According to r2SCAN meta-GGA, a (10-10)-oriented surface of hexagonal Pt2SnY (P63/mmc) (terminated by half a layer of Sn, with YPt2 beneath) has a surface energy of 1.45 J/m2.
According to r2SCAN+U, a (10-11)-oriented surface of trigonal BaF6MnZn (P312) (F-terminated, with F and Mn beneath, from the bulk band edges) has an electron affinity of 2.27 eV.